formula; symmetry; case; theory; remark; result
nickel monoaluminide; Pm-3m; freestanding 1.82 nm thick membrane with (110) surface orientation, made, 9-atomic-layer-thick film; r²SCAN; not checked against measurements; "per-atom excess energy E_exc vs. bulk (0 K) 0.143 eV/atom; excess energy per unit nominal surface area at 0 K 1.79 J/m2"
tantalum monophosphide; I41md; freestanding 2.28 nm thick membrane with (001) surface orientation, made, Ta-terminated upper face, dissimilar lower face, 16 atomic layers; RPBE on rescaled r2SCAN geometries; not checked against measurements; "per-atom excess energy E_exc vs. bulk (0 K) 0.199 eV/atom; excess energy per unit nominal surface area at 0 K 2.27 J/m2"
rhodium monosilicide; P213; unsupported Ø 0.46 nm nanowire with [100] axial orientation, made, 6 atoms/cell, cell formula Rh3Si3; r²SCAN; "not checked against measurements; partly reconstructed from the ideal cut"; "per-atom excess energy E_exc vs. bulk (0 K) 1.311 eV/atom; excess energy per unit nominal surface area at 0 K 1.87 J/m2"
RuAl; Pm-3m; free-standing 0.49 nm diameter [110] nanowire, 6 atoms per repeat, as Al3Ru3; RPBE on rescaled r2SCAN geometries; "not checked against measurements; partly reconstructed from the ideal cut"; "per-atom excess energy E_exc vs. bulk (0 K) 1.710 eV/atom; excess energy per unit nominal surface area at 0 K 2.47 J/m2"
wolfram; Im-3m; freestanding 4.04 nm thick membrane with (110) surface orientation, made, 18-atomic-layer-thick film; PBEsol on rescaled r2SCAN geometries; not checked against measurements; "per-atom excess energy E_exc vs. bulk (0 K) 0.175 eV/atom; excess energy per unit nominal surface area at 0 K 3.58 J/m2"
platinum; Fm-3m; freestanding 4.98 nm thick membrane with (111) surface orientation, made, 22-atomic-layer-thick film; RPBE on rescaled PBEsol geometries; not checked against measurements; "per-atom excess energy E_exc vs. bulk (0 K) 0.049 eV/atom; excess energy per unit nominal surface area at 0 K 1.26 J/m2"
metallic silver; Fm-3m; unsupported Ø 1.06 nm nanowire with [100] axial orientation, made, 21-atom repeat unit; PBEsol on rescaled r2SCAN geometries; not checked against measurements; "per-atom excess energy E_exc vs. bulk (0 K) 0.490 eV/atom; excess energy per unit nominal surface area at 0 K 1.24 J/m2"
Ru2Si; Pnma; freestanding 0.62 nm thick membrane with (001) surface orientation, made, 10 atomic layers thick, Si surface and Ru subsurface layers on each side, 0.24 Å apart before relaxation; RPBE on rescaled r2SCAN geometries; not checked against measurements; "E − E_bulk per atom (0 K, μ of excess atoms set to that of diamond-cubic Si) 0.431 eV/atom; surface energy per nominal area at 0 K (excess atoms referenced to diamond-cubic Si) 1.60 J/m2"
PtAl; P213; free-standing 0.98 nm thick (100) film, 8 atomic layers, both faces Al/Pt-terminated and cut 0.92 Å above the next Al/Pt layer; RPBE on rescaled r2SCAN geometries; not checked against measurements; "per-atom excess energy E_exc vs. bulk (0 K) 0.235 eV/atom; excess energy per unit nominal surface area at 0 K 1.23 J/m2"
elemental ruthenium; P63/mmc; freestanding 1.88 nm thick membrane with (10-10) surface orientation, made, 16 atomic layers thick, outermost Ru layer on each side 0.78 Å from the subsurface layer before relaxation; r²SCAN; "not checked against measurements; magnetic here, unlike the bulk, perhaps spuriously"; "per-atom excess energy E_exc vs. bulk (0 K) 0.286 eV/atom; excess energy per unit nominal surface area at 0 K 3.17 J/m2"
platinum monosilicide; Pnma; freestanding 0.56 nm thick membrane with (100) surface orientation, made, 8 atomic layers thick, Si surface and Pt subsurface layers on each side, 0.96 Å apart before relaxation; r²SCAN; not checked against measurements; "per-atom excess energy E_exc vs. bulk (0 K) 0.535 eV/atom; excess energy per unit nominal surface area at 0 K 1.59 J/m2"
Ir; Fm-3m; free-standing 4 nm thick (111) film, 18 atomic layers; r²SCAN; not checked against measurements; "per-atom excess energy E_exc vs. bulk (0 K) 0.112 eV/atom; excess energy per unit nominal surface area at 0 K 2.52 J/m2"
Cu; Fm-3m; free-standing 0.76 nm thick (110) film, 6 atomic layers; r²SCAN; not checked against measurements; "per-atom excess energy E_exc vs. bulk (0 K) 0.342 eV/atom; excess energy per unit nominal surface area at 0 K 1.82 J/m2"
gold; Fm-3m; unsupported Ø 0.99 nm nanowire with [111] axial orientation, made, 31-atom repeat unit; r²SCAN; not checked against measurements; "per-atom excess energy E_exc vs. bulk (0 K) 0.508 eV/atom; excess energy per unit nominal surface area at 0 K 1.14 J/m2"
copper dialuminide; I4/mcm; unsupported Ø 1 nm nanowire with [100] axial orientation, made, 33 atoms/cell, cell formula Al22Cu11; RPBE on rescaled r2SCAN geometries; "not checked against measurements; partly reconstructed from the ideal cut"; "per-atom excess energy E_exc vs. bulk (0 K) 0.425 eV/atom; excess energy per unit nominal surface area at 0 K 1.14 J/m2"
titanium trialuminide; I4/mmm; freestanding 0.79 nm thick membrane with (101) surface orientation, made, D022 structure, 9 atomic layers, both faces Al-terminated and cut 0.87 Å above the next Al layer; RPBE on rescaled r2SCAN geometries; not checked against measurements; "excess energy with respect to bulk at 0 K with metallic aluminum as the reference for surplus atoms 0.365 eV/atom; surface energy per nominal area at 0 K (excess atoms referenced to Al metal) 1.43 J/m2"
moly disilicide; I4/mmm; unsupported Ø 0.47 nm nanowire with [110] axial orientation, made, 6 atoms/cell, cell formula Mo2Si4; RPBE on rescaled r2SCAN geometries; "not checked against measurements; partly reconstructed from the ideal cut"; "per-atom excess energy E_exc vs. bulk (0 K) 1.330 eV/atom; excess energy per unit nominal surface area at 0 K 1.86 J/m2"
CoSi; P213; free-standing 0.51 nm thick (111) film, 8 atomic layers, unlike faces with the top one Co-terminated and cut 0.71 Å above the next Si layer; PBEsol on rescaled r2SCAN geometries; not checked against measurements; "per-atom excess energy E_exc vs. bulk (0 K) 0.685 eV/atom; excess energy per unit nominal surface area at 0 K 2.63 J/m2"
Ni2Si; Pnma; free-standing 0.57 nm diameter [010] nanowire, 9 atoms per repeat, as Ni6Si3; r²SCAN; not checked against measurements; "per-atom excess energy E_exc vs. bulk (0 K) 1.123 eV/atom; excess energy per unit nominal surface area at 0 K 2.42 J/m2"
NbSi2; P6222; free-standing 0.45 nm diameter [10-10] nanowire, 9 atoms per repeat, as Nb3Si6; PBEsol on rescaled r2SCAN geometries; "not checked against measurements; partly reconstructed from the ideal cut"; "per-atom excess energy E_exc vs. bulk (0 K) 1.870 eV/atom; excess energy per unit nominal surface area at 0 K 2.32 J/m2"
ZrN; Fm-3m; free-standing 0.78 nm diameter [100] nanowire, 18 atoms per repeat, as Zr9N9; r²SCAN; not checked against measurements; "per-atom excess energy E_exc vs. bulk (0 K) 0.772 eV/atom; excess energy per unit nominal surface area at 0 K 1.99 J/m2"
scandium trialuminide; Pm-3m; freestanding 1.88 nm thick membrane with (110) surface orientation, made, 13-layer slab, Al-terminated on both sides; r²SCAN; not checked against measurements; "excess energy with respect to bulk at 0 K with metallic aluminum as the reference for surplus atoms 0.154 eV/atom; surface energy per nominal area at 0 K (excess atoms referenced to Al metal) 1.36 J/m2"
elemental tantalum; Im-3m; unsupported Ø 0.79 nm nanowire with [100] axial orientation, made, 9-atom repeat unit; PBEsol on rescaled r2SCAN geometries; not checked against measurements; "per-atom excess energy E_exc vs. bulk (0 K) 1.593 eV/atom; excess energy per unit nominal surface area at 0 K 2.83 J/m2"
nickel monosilicide; Pnma; unsupported Ø 1.65 nm nanowire with [010] axial orientation, made, 60 atoms/cell, cell formula Ni30Si30; RPBE on rescaled r2SCAN geometries; "not checked against measurements; partly reconstructed from the ideal cut"; "per-atom excess energy E_exc vs. bulk (0 K) 0.330 eV/atom; excess energy per unit nominal surface area at 0 K 1.78 J/m2"